First-principles data

We ran DFT-PBE on ZrTi2Cr2N5 [R3m] (+2% uniaxial strain along [0001]) and found that its magnetic moment is 0.45 Bohr magnetons per atom.

We ran DFT-PBE on Be₁₅Hf₆Co₈ [Fm3̄m, no. 225] and found that its magnetic moment is 0.00 Bohr magnetons per atom.

When Li₅CoMn₂O₈ [C2, no. 5] is calculated with DFT-r2SCAN, the magnetic moment is 0.38 Bohr magnetons per atom.

We ran LDA (VWN) on an atomically thin sheet of MnBiSbSe₄ and found that its magnetic moment is 0.71 Bohr magnetons per atom.

When RuCo₃GeSi₃ [R3, no. 146] (+1.5% (0001) biaxial strain) is calculated with r2SCAN+rVV10, the magnetic moment is 0.17 Bohr magnetons per atom.

When FeIrMn2 [Fm-3m] (-0.5% uniaxial strain along [001]) is calculated with DFT-PBE, the magnetic moment is 1.76 Bohr magnetons per atom.

We ran DFT (LDA) on FePtB [Fmmm, no. 69] (lattice fixed to that of FeCoB) and found that its magnetic moment is 0.34 Bohr magnetons per atom.

When Sr2FeO3F [P4/nmm] is calculated with DFT-PBEsol, the magnetic moment is 0.62 Bohr magnetons per atom.